At the PBEsol (partly with r2SCAN force constants) + T-matrix level, Hf on Be's site in wurtzite BeO (P63mc) (charge +2) (remark: not checked against measurements; the defect's scattering is probably a little low; a charged defect's resonance can depend on the cell's size; rough, as a distortion around the defect is nearly unstable) shows a lowest-lying phonon scattering resonance frequency, phase-shift derived, sharp or broad of 2.5 THz.

At the PBEsol (partly with r2SCAN force constants) + T-matrix level, H incorporated on the N sublattice in BN (No. 216) (-2 charge state, H relaxes to an interstitial-like position next to the vacated site) (remark: not checked against measurements; the defect's scattering is probably a little low; a charged defect's resonance can depend on the cell's size; from a small supercell, whose images affect the defect strongly; rough, as a distortion around the defect is nearly unstable) shows a lowest-lying phonon scattering resonance frequency, phase-shift derived, sharp or broad of 12 THz.

At the PBEsol (partly with r2SCAN force constants) + T-matrix level, Zr incorporated on the C sublattice in 3C-SiC (+2 charge state, Zr relaxes to an interstitial-like position next to the vacated site) (remark: not checked against measurements; the defect's scattering is probably a little low; a charged defect's resonance can depend on the cell's size; from a small supercell, whose images affect the defect strongly) shows a lowest-lying phonon scattering resonance frequency, phase-shift derived, sharp or broad of 4.6 THz.

At the r2SCAN + T-matrix level, V_O in ZnInGaO4 (No. 160) (ordered model, O site with 1 Ga and 3 Zn neighbors, q = 0) (remark: not checked against measurements; the real, disordered material conducts heat much less well; a lower structure may have been missed; this charge state may not be the stable one) shows a lowest-lying phonon scattering resonance frequency, phase-shift derived, sharp or broad of 2.3 THz.

At the PBEsol (partly with r2SCAN force constants) + T-matrix level, Cl on P's site in zinc-blende GaP (F-43m) (charge +2) (remark: not checked against measurements; the defect's scattering is probably a little low; a charged defect's resonance can depend on the cell's size) shows a lowest-lying phonon scattering resonance frequency, phase-shift derived, sharp or broad of 2.4 THz.

According to HSE06 (partly with r2SCAN force constants) + T-matrix, Mg on Hf's site in monoclinic HfO2 (P21/c) (charge +1, 1 unpaired electron) (remark: not checked against measurements; the defect's scattering is probably a little low; a charged defect's resonance can depend on the cell's size; leaves out scattering by the defect's spin or reorientation; the host's anharmonic force constants fit less well than usual) has a lowest-lying phonon scattering resonance frequency, phase-shift derived, sharp or broad of 4.4 THz.

At the HSE06 (partly with r2SCAN force constants) + T-matrix level, Au on Ga's site in β-Ga2O3 (C2/m) (octahedral Ga site, neutral) (remark: not checked against measurements) shows a lowest-lying phonon scattering resonance frequency, phase-shift derived, sharp or broad of 3.2 THz.

According to r2SCAN + T-matrix, a vacancy on Al's site in wurtzite AlN (P63mc) (charge -3) (remark: not checked against measurements; the defect's scattering is probably a little low; a charged defect's resonance can depend on the cell's size; a lower structure may have been missed; this charge state may not be the stable one) has a lowest-lying phonon scattering resonance frequency, phase-shift derived, sharp or broad of 4.0 THz.

According to r2SCAN + T-matrix, Co incorporated on the In sublattice in cubic InP (No. 216) (q = -1, spin state 2S = 3) (remark: not checked against measurements; the defect's scattering is probably a little low; a charged defect's resonance can depend on the cell's size; leaves out scattering by the defect's spin or reorientation) has a lowest-lying phonon scattering resonance frequency, phase-shift derived, sharp or broad of 3.0 THz.

At the PBEsol (partly with r2SCAN force constants) + T-matrix level, Sb incorporated on the In sublattice in c-In2O3 (In site with S6 symmetry, charge state +2) (remark: not checked against measurements; the defect's scattering is probably a little low; a charged defect's resonance can depend on the cell's size) shows a lowest-lying phonon scattering resonance frequency, phase-shift derived, sharp or broad of 3.6 THz.

According to r2SCAN + T-matrix, C at an interstitial site in β-Si3N4 (defect charge of -2) (remark: not checked against measurements; the defect's scattering is probably a little low; a charged defect's resonance can depend on the cell's size; this method makes the pure crystal's conductivity far too high) has a lowest-lying phonon scattering resonance frequency, phase-shift derived, sharp or broad of 5.2 THz.

According to HSE06 (partly with r2SCAN force constants) + T-matrix, interstitial P in cubic BAs (F-43m) (charge -1) (remark: not checked against measurements; from a small supercell, whose images affect the defect strongly) has a lowest-lying phonon scattering resonance frequency, phase-shift derived, sharp or broad of 3.9 THz.

At the r2SCAN + T-matrix level, Y incorporated on the Si sublattice in zinc-blende Ge0.5Si0.5 (ordered supercell, defect charge +1, Y displaced from the lattice site after relaxation) (remark: not checked against measurements; rough, as its electronic state depends on the k-points; the real, disordered material conducts heat much less well; sensitive to a small gap between the defect's levels) shows a lowest-lying phonon scattering resonance frequency, phase-shift derived, sharp or broad of 1.4 THz.

At the r2SCAN + T-matrix level, Cr on Sn's site in rutile SnO2 (P42/mnm) (neutral, 2 unpaired electrons) (remark: not checked against measurements; leaves out scattering by the defect's spin or reorientation) shows a lowest-lying phonon scattering resonance frequency, phase-shift derived, sharp or broad of 4.3 THz.

According to HSE06 (partly with r2SCAN force constants) + T-matrix, Cu at an interstitial site in C (No. 227) (defect charge of +1) (remark: not checked against measurements; from a small supercell, whose images affect the defect strongly) has a lowest-lying phonon scattering resonance frequency, phase-shift derived, sharp or broad of 3.1 THz.

According to r2SCAN + T-matrix, Be on Zn's site in wurtzite ZnO (P63mc) (neutral) (remark: not checked against measurements) has a lowest-lying phonon scattering resonance frequency, phase-shift derived, sharp or broad of 5.5 THz.

At the r2SCAN + T-matrix level, W at an interstitial site in cubic GaAs (charge state q = 0) (remark: not checked against measurements) shows a lowest-lying phonon scattering resonance frequency, phase-shift derived, sharp or broad of 1.8 THz.